DFT-r2SCAN gives an H on metal at an O vacancy holding two H (charge 0) in amorphous In-Zn-O with In:Zn = 5:1 (remark: such values missed their lab check, which had only other elements; a learned potential made the glass; some sites aren't minima in HSE06; some sites include a lasting rearrangement of the glass) a site-averaged ²H NMR quadrupolar coupling magnitude C_Q (16 sites) of 0.051 MHz, a ²H C_Q magnitude (min. of 16 sites) of 0.026 MHz, a ²H quadrupole coupling e²qQ/h (C_Q), largest magnitude among 16 sites of 0.074 MHz, a 1σ spread in the magnitude of C_Q(²H) across 16 sites of 0.014 MHz, a magnitude of the ²H quadrupole coupling constant C_Q (e²qQ/h), mean of 6 sites bonded to 2 In of 0.064 MHz and a magnitude of the ²H quadrupole coupling constant C_Q (e²qQ/h), mean of 3 sites bonded to 3 In of 0.041 MHz.